Simulation summary

wurtzite gallium nitride, H in an interstitial position (H_i), charge 0, spin 1/2, about C3v symmetry, nucleus: Ga with 4 N at 1.95 to 1.98 Å and 1 H at 2.05 Å, 2.05 Å from the atom with the most spin, mean of 3 alike | PBEsol on HSE06 geometries (remark: this charge is never the stable one) | ⁶⁹Ga nuclear quadrupole coupling eQV_zz/h 5.51 MHz | integrated spin magnetization in the atom's Voronoi volume 0.004 electrons